Simulation summary

compound, space group, system, functional, remark, log₁₀ of the permeability Φ (atoms m⁻¹ s⁻¹) at 100 °C, log₁₀ of the permeability Φ (atoms m⁻¹ s⁻¹) at 400 °C, log₁₀ of the permeability Φ (atoms m⁻¹ s⁻¹) at 800 °C
Ta, Im-3m, "S migration by the interstitial mechanism, under 1 bar each of H2S and H2, as if the solution stayed dilute and no compound formed", r2SCAN + harmonic transition-state theory, "not checked against measurements; beyond the dilute limit, so only a formal value", 6.6, 12.4, 15.2